Relaxed structures from a DFT study of N2 adsorbed on Rh(111) precovered with 2.5 Me-amd per nm²

They can include metastable forms and reference structures, such as a clean host or a free molecule. Learned potentials proposed many of the starting structures, and made any amorphous part.

A slab (C16H36N10Rh100), relaxed in rev-vdW-DF2 with the first 50 atoms held:
162
Lattice="13.4753 0 0 -6.7377 11.67 0 0 0 25" pbc="T T F"
Rh 0 1.556 6
Rh 2.695 1.556 6
Rh 5.39 1.556 6
Rh 8.085 1.556 6
Rh 10.78 1.556 6
Rh -1.347 3.89 6
Rh 1.348 3.89 6
Rh 4.043 3.89 6
Rh 6.738 3.89 6
Rh 9.433 3.89 6
Rh -2.695 6.224 6
Rh 0 6.224 6
Rh 2.695 6.224 6
Rh 5.39 6.224 6
Rh 8.085 6.224 6
Rh -4.043 8.558 6
Rh -1.347 8.558 6
Rh 1.348 8.558 6
Rh 4.043 8.558 6
Rh 6.738 8.558 6
Rh -5.39 10.892 6
Rh -2.695 10.892 6
Rh 0 10.892 6
Rh 2.695 10.892 6
Rh 5.39 10.892 6
Rh 1.348 0.778 8.2
Rh 4.043 0.778 8.2
Rh 6.738 0.778 8.2
Rh 9.433 0.778 8.2
Rh 12.128 0.778 8.2
Rh 0 3.112 8.2
Rh 2.695 3.112 8.2
Rh 5.39 3.112 8.2
Rh 8.085 3.112 8.2
Rh 10.78 3.112 8.2
Rh -1.347 5.446 8.2
Rh 1.348 5.446 8.2
Rh 4.043 5.446 8.2
Rh 6.738 5.446 8.2
Rh 9.433 5.446 8.2
Rh -2.695 7.78 8.2
Rh 0 7.78 8.2
Rh 2.695 7.78 8.2
Rh 5.39 7.78 8.2
Rh 8.085 7.78 8.2
Rh -4.043 10.114 8.2
Rh -1.347 10.114 8.2
Rh 1.348 10.114 8.2
Rh 4.043 10.114 8.2
Rh 6.738 10.114 8.2
Rh 1.35 2.336 10.339
Rh 8.092 4.667 10.341
Rh -0.003 9.331 10.343
Rh 5.391 9.337 10.343
Rh 2.698 0 10.374
Rh -1.354 2.347 10.376
Rh 4.048 2.348 10.375
Rh 6.75 2.322 10.37
Rh 9.423 2.332 10.373
Rh -2.68 4.676 10.411
Rh 0 4.67 10.37
Rh 2.709 4.66 10.365
Rh 5.394 4.665 10.373
Rh -4.036 7.006 10.36
Rh -1.345 6.986 10.406
Rh 1.342 6.991 10.375
Rh 4.054 6.996 10.373
Rh 6.727 6.994 10.377
Rh -5.39 9.35 10.378
Rh -2.692 9.344 10.371
Rh 2.693 9.348 10.373
Rh -6.726 11.666 10.371
Rh -1.359 11.665 10.371
Rh 1.347 11.668 10.375
Rh 4.033 11.666 10.377
Rh 0.013 1.557 12.5
Rh 2.697 1.574 12.506
Rh 5.391 1.553 12.501
Rh 10.806 1.562 12.506
Rh 1.369 3.873 12.494
Rh 6.758 3.88 12.499
Rh 9.418 3.882 12.514
Rh 2.688 6.239 12.5
Rh 8.069 6.212 12.5
Rh -4.061 8.548 12.498
Rh -1.337 8.569 12.51
Rh 1.341 8.561 12.506
Rh 4.043 8.562 12.508
Rh 6.729 8.559 12.513
Rh -0.015 10.879 12.503
Rh 5.397 10.889 12.507
Rh 8.096 1.546 12.645
Rh -1.327 3.881 12.639
Rh 4.047 3.895 12.642
Rh 0.015 6.214 12.638
Rh -2.699 10.883 12.637
Rh -2.734 6.24 12.73
Rh 5.383 6.219 12.651
Rh -5.378 10.888 12.651
Rh 2.698 10.9 12.652
N -2.948 6.423 14.612
N 8.178 1.408 14.687
N -1.113 3.96 14.672
N 4.102 4.044 14.684
N 0.112 5.945 14.667
N 5.32 6.033 14.688
N -2.844 10.835 14.677
N -5.174 10.921 14.691
N 2.605 11.056 14.694
H 10.949 2.428 14.823
H 2.728 2.469 14.799
H 6.864 3.029 14.794
H 0.875 7.883 14.832
H 6.148 7.946 14.816
H 3.401 9.125 14.812
H -0.765 11.041 14.807
H 6.259 11.34 14.817
C 8.82 0.434 15.342
C -0.377 4.878 15.308
C 4.787 4.991 15.335
C -4.008 10.782 15.332
C 3.459 2.98 15.45
C 0.816 6.963 15.439
C -1.606 10.705 15.438
C 7.561 2.485 15.454
C 11.697 2.929 15.461
C 6.005 7.063 15.462
C 3.211 9.984 15.479
C 7.075 11.005 15.479
N -3.092 6.553 15.721
H 1.856 6.663 15.677
H -1.402 9.656 15.73
H -1.076 2.149 15.814
H 4.184 2.212 15.787
H 8.303 3.221 15.822
H 7.01 6.739 15.796
H 6.778 10.028 15.904
H 4.182 10.278 15.918
H 0.424 0.07 16.3
H 6.976 2.103 16.311
H 2.907 3.369 16.325
H 11.165 3.357 16.33
H 5.417 7.385 16.341
H 2.544 9.635 16.288
H -1.609 11.337 16.346
H 0.286 7.216 16.375
C 8.962 0.52 16.848
C -0.105 4.712 16.787
C 4.975 4.885 16.835
C -3.993 10.546 16.828
H -0.11 3.654 17.072
H 0.872 5.132 17.055
H 5.96 5.268 17.129
H -3.22 9.813 17.091
H 9.888 0.04 17.184
H 8.98 1.562 17.185
H 4.902 3.846 17.174
H -4.953 10.162 17.185
H 8.122 0.016 17.357
H -0.872 5.229 17.39
H 4.215 5.472 17.379
H -3.773 11.476 17.379

A slab (C16H36N10Rh100), relaxed in rev-vdW-DF2 with the first 50 atoms held:
162
Lattice="13.4753 0 0 -6.7377 11.67 0 0 0 25" pbc="T T F"
Rh 0 1.556 6
Rh 2.695 1.556 6
Rh 5.39 1.556 6
Rh 8.085 1.556 6
Rh 10.78 1.556 6
Rh -1.347 3.89 6
Rh 1.348 3.89 6
Rh 4.043 3.89 6
Rh 6.738 3.89 6
Rh 9.433 3.89 6
Rh -2.695 6.224 6
Rh 0 6.224 6
Rh 2.695 6.224 6
Rh 5.39 6.224 6
Rh 8.085 6.224 6
Rh -4.043 8.558 6
Rh -1.347 8.558 6
Rh 1.348 8.558 6
Rh 4.043 8.558 6
Rh 6.738 8.558 6
Rh -5.39 10.892 6
Rh -2.695 10.892 6
Rh 0 10.892 6
Rh 2.695 10.892 6
Rh 5.39 10.892 6
Rh 1.348 0.778 8.2
Rh 4.043 0.778 8.2
Rh 6.738 0.778 8.2
Rh 9.433 0.778 8.2
Rh 12.128 0.778 8.2
Rh 0 3.112 8.2
Rh 2.695 3.112 8.2
Rh 5.39 3.112 8.2
Rh 8.085 3.112 8.2
Rh 10.78 3.112 8.2
Rh -1.347 5.446 8.2
Rh 1.348 5.446 8.2
Rh 4.043 5.446 8.2
Rh 6.738 5.446 8.2
Rh 9.433 5.446 8.2
Rh -2.695 7.78 8.2
Rh 0 7.78 8.2
Rh 2.695 7.78 8.2
Rh 5.39 7.78 8.2
Rh 8.085 7.78 8.2
Rh -4.043 10.114 8.2
Rh -1.347 10.114 8.2
Rh 1.348 10.114 8.2
Rh 4.043 10.114 8.2
Rh 6.738 10.114 8.2
Rh 1.349 2.335 10.339
Rh 8.092 4.667 10.341
Rh -0.003 9.331 10.343
Rh 5.39 9.337 10.343
Rh 2.699 0.002 10.37
Rh -1.354 2.347 10.377
Rh 4.048 2.349 10.375
Rh 6.75 2.322 10.371
Rh 9.423 2.331 10.373
Rh -2.68 4.675 10.41
Rh 0 4.67 10.37
Rh 2.709 4.66 10.365
Rh 5.394 4.665 10.373
Rh -4.036 7.007 10.361
Rh -1.345 6.986 10.406
Rh 1.342 6.991 10.375
Rh 4.054 6.996 10.373
Rh 6.727 6.994 10.376
Rh -5.389 9.349 10.377
Rh -2.693 9.345 10.371
Rh 2.693 9.348 10.373
Rh -6.724 11.665 10.374
Rh -1.36 11.665 10.373
Rh 1.347 11.668 10.375
Rh 4.032 11.666 10.377
Rh 0.013 1.557 12.504
Rh 2.697 1.573 12.504
Rh 5.391 1.554 12.504
Rh 10.806 1.562 12.506
Rh 1.368 3.873 12.494
Rh 6.758 3.88 12.499
Rh 9.418 3.882 12.512
Rh 2.687 6.239 12.5
Rh 8.068 6.212 12.499
Rh -4.061 8.548 12.499
Rh -1.339 8.568 12.509
Rh 1.341 8.561 12.505
Rh 4.042 8.563 12.507
Rh 6.73 8.557 12.51
Rh -0.016 10.879 12.503
Rh 5.397 10.889 12.508
Rh 8.096 1.547 12.645
Rh -1.327 3.881 12.639
Rh 4.047 3.896 12.643
Rh 0.015 6.214 12.637
Rh -2.697 10.885 12.637
Rh -2.735 6.24 12.728
Rh 5.383 6.22 12.651
Rh -5.379 10.889 12.651
Rh 2.697 10.9 12.653
N -2.956 6.419 14.611
N 8.181 1.414 14.686
N -1.121 3.965 14.672
N 4.096 4.057 14.686
N 0.105 5.949 14.668
N 5.32 6.043 14.687
N -2.842 10.85 14.679
N -5.174 10.904 14.689
N 2.595 11.055 14.696
H 10.935 2.438 14.819
H 2.724 2.482 14.799
H 6.879 3.046 14.795
H 0.868 7.887 14.827
H 6.157 7.954 14.813
H 3.382 9.12 14.815
H -0.774 10.518 14.756
H 6.221 10.75 14.8
C 8.815 0.437 15.342
C -0.389 4.885 15.309
C 4.781 5.005 15.336
C -4.003 10.915 15.337
C 0.801 6.972 15.44
C -1.603 10.758 15.446
C 7.581 2.504 15.45
C 11.677 2.943 15.461
C 3.445 3.001 15.454
C 6.006 7.074 15.461
C 3.185 9.976 15.483
C 7.074 10.922 15.477
N -3.109 6.542 15.72
H 1.838 6.673 15.693
H -1.103 2.163 15.828
H 4.167 2.24 15.812
H 8.334 3.237 15.801
H 7.007 6.746 15.801
H 5.394 0.047 15.938
H 4.151 10.264 15.94
H 0.168 0.231 15.967
H -1.641 9.957 16.206
H 7.06 10.129 16.247
H 7.006 2.135 16.319
H 2.881 3.398 16.318
H 11.137 3.379 16.322
H 5.414 7.402 16.335
H 2.505 9.625 16.281
H 0.259 7.233 16.367
C 8.957 0.524 16.848
C -0.13 4.728 16.791
C 4.962 4.905 16.837
C -4.002 10.991 16.849
H -0.138 3.671 17.082
H 0.845 5.148 17.065
H 5.949 5.281 17.133
H 9.87 0.024 17.189
H 8.999 1.567 17.181
H 4.877 3.87 17.182
H -3.068 11.415 17.23
H -4.829 11.613 17.212
H -4.121 9.987 17.291
H 8.104 0.044 17.358
H -0.901 5.249 17.384
H 4.205 5.503 17.374

A slab (C16H36N10Rh100), relaxed in rev-vdW-DF2 with the first 50 atoms held:
162
Lattice="13.4753 0 0 -6.7377 11.67 0 0 0 25" pbc="T T F"
Rh 0 1.556 6
Rh 2.695 1.556 6
Rh 5.39 1.556 6
Rh 8.085 1.556 6
Rh 10.78 1.556 6
Rh -1.347 3.89 6
Rh 1.348 3.89 6
Rh 4.043 3.89 6
Rh 6.738 3.89 6
Rh 9.433 3.89 6
Rh -2.695 6.224 6
Rh 0 6.224 6
Rh 2.695 6.224 6
Rh 5.39 6.224 6
Rh 8.085 6.224 6
Rh -4.043 8.558 6
Rh -1.347 8.558 6
Rh 1.348 8.558 6
Rh 4.043 8.558 6
Rh 6.738 8.558 6
Rh -5.39 10.892 6
Rh -2.695 10.892 6
Rh 0 10.892 6
Rh 2.695 10.892 6
Rh 5.39 10.892 6
Rh 1.348 0.778 8.2
Rh 4.043 0.778 8.2
Rh 6.738 0.778 8.2
Rh 9.433 0.778 8.2
Rh 12.128 0.778 8.2
Rh 0 3.112 8.2
Rh 2.695 3.112 8.2
Rh 5.39 3.112 8.2
Rh 8.085 3.112 8.2
Rh 10.78 3.112 8.2
Rh -1.347 5.446 8.2
Rh 1.348 5.446 8.2
Rh 4.043 5.446 8.2
Rh 6.738 5.446 8.2
Rh 9.433 5.446 8.2
Rh -2.695 7.78 8.2
Rh 0 7.78 8.2
Rh 2.695 7.78 8.2
Rh 5.39 7.78 8.2
Rh 8.085 7.78 8.2
Rh -4.043 10.114 8.2
Rh -1.347 10.114 8.2
Rh 1.348 10.114 8.2
Rh 4.043 10.114 8.2
Rh 6.738 10.114 8.2
Rh 9.434 2.337 10.342
Rh 2.699 4.673 10.348
Rh 0.003 9.332 10.346
Rh 8.082 9.331 10.342
Rh 10.782 0.003 10.373
Rh 1.359 2.325 10.371
Rh 4.03 2.327 10.367
Rh 6.733 2.344 10.375
Rh -1.343 2.35 10.373
Rh -2.681 4.661 10.37
Rh 0.006 4.667 10.375
Rh 5.402 4.66 10.376
Rh 8.085 4.669 10.371
Rh -1.333 6.994 10.378
Rh 1.352 6.986 10.403
Rh 4.046 7.008 10.359
Rh 6.738 6.985 10.396
Rh 9.426 6.987 10.379
Rh -2.698 9.345 10.373
Rh 5.39 9.349 10.371
Rh 2.691 9.351 10.377
Rh -4.045 11.665 10.375
Rh -1.357 11.662 10.376
Rh 1.359 11.667 10.371
Rh 6.725 11.667 10.371
Rh -0.001 1.556 12.499
Rh 5.417 1.558 12.502
Rh 8.094 1.563 12.503
Rh 10.778 1.58 12.505
Rh 4.037 3.85 12.491
Rh 1.361 3.875 12.501
Rh 9.445 3.88 12.502
Rh -2.709 6.241 12.51
Rh -4.053 8.561 12.505
Rh -1.351 8.563 12.506
Rh 1.34 8.567 12.518
Rh 4.036 8.577 12.5
Rh 6.739 8.566 12.509
Rh -5.409 10.877 12.502
Rh 0.005 10.889 12.507
Rh 2.701 1.541 12.642
Rh -1.348 3.898 12.644
Rh 6.75 3.89 12.64
Rh -0.009 6.219 12.647
Rh 2.7 6.221 12.62
Rh 5.366 6.245 12.606
Rh 8.076 6.219 12.635
Rh 5.386 10.891 12.64
Rh -2.695 10.899 12.652
Rh 2.704 10.897 12.655
N 4.047 6.164 14.245
N 2.782 1.413 14.685
N -1.277 4.036 14.683
N 6.827 4.041 14.675
N 8.017 6.046 14.673
N -0.106 6.054 14.687
N 2.905 10.946 14.694
N 5.236 10.863 14.68
N -2.802 11.056 14.694
H 10.879 2.414 14.791
H 5.463 2.461 14.789
H 1.491 3.056 14.78
H 0.667 7.992 14.806
H 8.803 7.979 14.804
H -2.021 9.119 14.814
H -6.158 11.058 14.8
H 0.858 11.347 14.811
C 3.413 0.434 15.341
C -0.628 5.008 15.335
C 7.493 5.002 15.323
C 4.072 10.824 15.337
C 2.166 2.494 15.45
N 4.072 6.139 15.389
C 8.688 7.088 15.444
C 6.474 10.752 15.444
C 6.156 3.006 15.453
C 11.57 2.966 15.452
C 0.5 7.127 15.471
C -2.202 9.981 15.479
C 1.679 11.038 15.48
H -1.165 2.235 15.832
H 2.909 3.214 15.842
H -3.771 6.781 15.76
H 6.67 9.713 15.773
H 6.867 2.262 15.862
H 1.484 6.84 15.886
H 1.393 10.069 15.931
H -1.228 10.269 15.916
H 8.494 0.127 16.281
H 1.555 2.113 16.288
H 5.561 3.434 16.28
H 10.975 3.354 16.299
H 8.105 7.39 16.332
H -0.159 7.462 16.293
H -2.87 9.638 16.291
H 6.477 11.416 16.328
C 3.545 0.511 16.848
C -0.474 4.925 16.84
C 7.661 4.902 16.825
C 4.09 10.629 16.838
H 8.61 5.347 17.145
H 4.862 9.902 17.121
H 4.481 0.05 17.185
H 3.536 1.55 17.196
H -0.503 3.887 17.187
H 7.651 3.857 17.154
H 0.48 5.362 17.157
H 3.13 10.258 17.209
H 6.846 5.429 17.348
H -4.022 11.652 17.348
H -1.28 5.475 17.356
H 4.315 11.574 17.362

A slab (C16H36N10Rh100), relaxed in rev-vdW-DF2 with the first 50 atoms held:
162
Lattice="13.4753 0 0 -6.7377 11.67 0 0 0 25" pbc="T T F"
Rh 0 1.556 6
Rh 2.695 1.556 6
Rh 5.39 1.556 6
Rh 8.085 1.556 6
Rh 10.78 1.556 6
Rh -1.347 3.89 6
Rh 1.348 3.89 6
Rh 4.043 3.89 6
Rh 6.738 3.89 6
Rh 9.433 3.89 6
Rh -2.695 6.224 6
Rh 0 6.224 6
Rh 2.695 6.224 6
Rh 5.39 6.224 6
Rh 8.085 6.224 6
Rh -4.043 8.558 6
Rh -1.347 8.558 6
Rh 1.348 8.558 6
Rh 4.043 8.558 6
Rh 6.738 8.558 6
Rh -5.39 10.892 6
Rh -2.695 10.892 6
Rh 0 10.892 6
Rh 2.695 10.892 6
Rh 5.39 10.892 6
Rh 1.348 0.778 8.2
Rh 4.043 0.778 8.2
Rh 6.738 0.778 8.2
Rh 9.433 0.778 8.2
Rh 12.128 0.778 8.2
Rh 0 3.112 8.2
Rh 2.695 3.112 8.2
Rh 5.39 3.112 8.2
Rh 8.085 3.112 8.2
Rh 10.78 3.112 8.2
Rh -1.347 5.446 8.2
Rh 1.348 5.446 8.2
Rh 4.043 5.446 8.2
Rh 6.738 5.446 8.2
Rh 9.433 5.446 8.2
Rh -2.695 7.78 8.2
Rh 0 7.78 8.2
Rh 2.695 7.78 8.2
Rh 5.39 7.78 8.2
Rh 8.085 7.78 8.2
Rh -4.043 10.114 8.2
Rh -1.347 10.114 8.2
Rh 1.348 10.114 8.2
Rh 4.043 10.114 8.2
Rh 6.738 10.114 8.2
Rh -2.694 9.337 10.342
Rh 2.697 9.334 10.341
Rh 0.002 0.012 10.395
Rh -1.343 2.333 10.367
Rh 1.343 2.333 10.355
Rh 4.054 2.328 10.373
Rh 6.725 2.329 10.367
Rh 9.433 2.346 10.376
Rh -2.684 4.659 10.395
Rh -0.008 4.66 10.354
Rh 2.697 4.679 10.371
Rh 5.396 4.685 10.37
Rh 8.101 4.656 10.367
Rh -4.029 6.993 10.37
Rh -1.356 6.989 10.38
Rh 1.36 6.993 10.381
Rh 4.047 7.005 10.37
Rh 6.732 7 10.372
Rh -5.391 9.348 10.373
Rh -0.002 9.346 10.376
Rh 5.392 9.35 10.37
Rh -4.056 11.665 10.373
Rh -1.349 11.668 10.375
Rh 1.338 11.663 10.376
Rh 4.061 11.666 10.376
Rh 10.764 1.541 12.494
Rh 2.7 1.56 12.505
Rh 8.102 1.566 12.504
Rh 1.376 3.899 12.489
Rh 4.042 3.867 12.501
Rh 6.737 3.891 12.501
Rh 0.01 6.238 12.511
Rh 8.066 6.236 12.496
Rh 6.734 8.539 12.504
Rh -4.047 8.557 12.508
Rh -1.353 8.562 12.507
Rh 1.35 8.563 12.508
Rh 4.032 8.572 12.503
Rh -2.71 10.873 12.503
Rh 2.695 10.888 12.508
Rh 0.022 1.577 12.638
Rh 5.398 1.552 12.641
Rh -1.318 3.903 12.632
Rh 9.425 3.901 12.637
Rh -2.705 6.234 12.643
Rh 5.382 6.218 12.635
Rh -5.391 10.878 12.629
Rh 5.391 10.875 12.643
Rh 2.704 6.224 12.652
Rh -0.002 10.904 12.653
N -0.376 2.226 14.586
N -0.954 3.238 14.584
N 5.495 1.446 14.683
N 9.485 4.065 14.673
N -2.849 6.098 14.679
N 2.908 6.173 14.691
N 5.237 6.285 14.674
N 5.603 10.773 14.676
N -5.546 10.9 14.667
N -0.121 11.071 14.697
H 8.23 2.396 14.8
H 4.233 3.114 14.788
H 0.875 5.698 14.825
H 7.313 6.05 14.804
H -2.131 8.059 14.796
H 0.625 9.124 14.819
H 3.583 10.267 14.811
H -3.461 10.736 14.791
C 6.117 0.462 15.341
C 10.128 5.039 15.326
C 4.073 6.326 15.33
C 6.765 10.932 15.32
C 4.933 2.561 15.439
C 8.924 2.963 15.444
C 6.479 6.412 15.429
C -4.31 11.038 15.43
C 1.686 6.053 15.482
C -2.276 7.189 15.46
C 0.45 9.984 15.486
C 4.375 10.68 15.457
H 2.607 0.417 15.737
H 6.701 7.466 15.691
H 10.767 0.001 15.811
H 9.705 2.256 15.787
H 5.71 3.279 15.765
H -1.286 6.928 15.88
H 1.365 7.023 15.906
H 1.423 10.255 15.938
H 4.359 2.221 16.319
H 8.352 3.317 16.321
H 1.792 5.319 16.3
H -2.944 7.509 16.28
H -0.235 9.652 16.289
H 4.483 10.004 16.325
H -4.298 10.389 16.324
H 6.471 5.803 16.352
C 6.267 0.551 16.846
C 10.291 4.933 16.826
C 4.079 6.557 16.827
C 6.766 11.162 16.816
H 0.835 0.179 17.096
H 10.449 3.889 17.121
H 4.886 7.245 17.108
H 5.821 11.605 17.148
H 7.187 0.057 17.179
H 6.305 1.593 17.179
H -2.323 5.512 17.174
H 3.132 6.989 17.167
H 5.422 0.063 17.361
H 9.397 5.302 17.357
H 4.236 5.615 17.381
H 6.916 10.221 17.372

A slab (C16H36N8Rh100), relaxed in rev-vdW-DF2 with the first 50 atoms held:
160
Lattice="13.4753 0 0 -6.7377 11.67 0 0 0 25" pbc="T T F"
Rh 0 1.556 6
Rh 2.695 1.556 6
Rh 5.39 1.556 6
Rh 8.085 1.556 6
Rh 10.78 1.556 6
Rh -1.347 3.89 6
Rh 1.348 3.89 6
Rh 4.043 3.89 6
Rh 6.738 3.89 6
Rh 9.433 3.89 6
Rh -2.695 6.224 6
Rh 0 6.224 6
Rh 2.695 6.224 6
Rh 5.39 6.224 6
Rh 8.085 6.224 6
Rh -4.043 8.558 6
Rh -1.347 8.558 6
Rh 1.348 8.558 6
Rh 4.043 8.558 6
Rh 6.738 8.558 6
Rh -5.39 10.892 6
Rh -2.695 10.892 6
Rh 0 10.892 6
Rh 2.695 10.892 6
Rh 5.39 10.892 6
Rh 1.348 0.778 8.2
Rh 4.043 0.778 8.2
Rh 6.738 0.778 8.2
Rh 9.433 0.778 8.2
Rh 12.128 0.778 8.2
Rh 0 3.112 8.2
Rh 2.695 3.112 8.2
Rh 5.39 3.112 8.2
Rh 8.085 3.112 8.2
Rh 10.78 3.112 8.2
Rh -1.347 5.446 8.2
Rh 1.348 5.446 8.2
Rh 4.043 5.446 8.2
Rh 6.738 5.446 8.2
Rh 9.433 5.446 8.2
Rh -2.695 7.78 8.2
Rh 0 7.78 8.2
Rh 2.695 7.78 8.2
Rh 5.39 7.78 8.2
Rh 8.085 7.78 8.2
Rh -4.043 10.114 8.2
Rh -1.347 10.114 8.2
Rh 1.348 10.114 8.2
Rh 4.043 10.114 8.2
Rh 6.738 10.114 8.2
Rh 1.349 2.336 10.342
Rh 8.087 4.667 10.345
Rh -0.002 9.335 10.345
Rh 5.391 9.336 10.346
Rh 2.697 0.003 10.376
Rh -1.352 2.344 10.378
Rh 4.046 2.349 10.375
Rh 6.748 2.323 10.372
Rh 9.42 2.326 10.374
Rh -2.679 4.656 10.375
Rh 0.003 4.668 10.371
Rh 2.709 4.661 10.369
Rh 5.392 4.665 10.375
Rh -4.037 7.007 10.354
Rh -1.331 6.993 10.377
Rh 1.344 6.991 10.377
Rh 4.054 6.996 10.376
Rh 6.724 6.995 10.38
Rh 2.693 9.347 10.375
Rh -5.392 9.353 10.382
Rh -2.695 9.35 10.377
Rh -6.726 11.667 10.373
Rh -1.359 11.667 10.372
Rh 1.346 11.668 10.377
Rh 4.033 11.665 10.379
Rh 0.01 1.562 12.505
Rh 2.693 1.578 12.507
Rh 5.39 1.556 12.501
Rh 10.805 1.565 12.507
Rh 1.359 3.88 12.501
Rh 6.76 3.887 12.499
Rh 9.428 3.901 12.513
Rh -2.725 6.234 12.522
Rh 2.683 6.239 12.507
Rh 8.095 6.218 12.517
Rh -4.051 8.524 12.518
Rh -1.352 8.551 12.513
Rh 1.337 8.562 12.507
Rh 4.042 8.562 12.509
Rh 6.735 8.557 12.517
Rh -0.017 10.876 12.504
Rh 5.397 10.889 12.509
Rh 8.097 1.55 12.644
Rh -1.344 3.898 12.646
Rh 4.044 3.897 12.643
Rh -0.01 6.224 12.643
Rh -2.701 10.882 12.638
Rh 5.383 6.22 12.652
Rh -5.377 10.89 12.654
Rh 2.697 10.9 12.652
N 8.162 1.403 14.687
N -1.241 4.047 14.681
N 4.097 4.045 14.686
N -0.019 6.032 14.678
N 5.301 6.043 14.69
N -2.842 10.889 14.679
N -5.173 10.957 14.693
N 2.598 11.056 14.696
H 2.74 2.455 14.793
H 10.835 2.502 14.824
H 6.826 3.006 14.793
H 0.761 7.965 14.83
H 6.107 7.965 14.821
H 3.394 9.125 14.815
H -0.763 11.116 14.787
H 6.253 11.344 14.814
C 8.806 0.431 15.342
C -0.523 4.975 15.322
C 4.77 5 15.338
C -4.005 10.854 15.337
C 0.694 7.049 15.442
C -1.6 10.815 15.441
C 7.531 2.473 15.453
C 3.449 2.985 15.453
C 11.589 2.996 15.46
C 5.974 7.079 15.465
C 3.206 9.986 15.48
C 7.077 11.039 15.481
H 1.732 6.74 15.679
H -1.17 2.215 15.785
H 4.174 2.233 15.821
H 8.264 3.219 15.818
H 6.984 6.765 15.794
H -1.387 9.787 15.795
H 6.798 10.067 15.929
H 4.18 10.281 15.916
H 0.414 0.125 16.285
H 6.952 2.084 16.311
H 2.869 3.381 16.307
H 11.066 3.399 16.346
H 5.384 7.392 16.346
H 2.542 9.639 16.293
H -1.602 11.502 16.307
H 0.168 7.313 16.377
C 8.945 0.514 16.849
C -0.264 4.821 16.807
C 4.948 4.903 16.839
C -3.995 10.692 16.843
H -0.279 3.765 17.1
H 0.717 5.231 17.073
H 5.939 5.269 17.134
H 9.88 0.05 17.183
H 8.944 1.555 17.19
H 4.852 3.87 17.188
H -3.155 10.065 17.162
H -4.919 10.223 17.198
H -3.897 11.667 17.35
H -1.023 5.349 17.409
H 4.198 5.511 17.373
H 1.377 11.663 17.357
